{"compound": "rhombohedral PRh4Si", "space_group": "R-3m", "system": "C on the P site (CP), 1 in 4", "method": "r2SCAN+D3(BJ)-ATM", "density of states within about 0.4 eV of the Fermi level [states/eV per atom]": 0.481}
{"compound": "SrScPt2Ga2", "space_group": "P-3m1", "method": "N12", "remark": "doubtful: it includes the strain energy of another functional's geometry", "formation energy [eV/atom]": -0.88}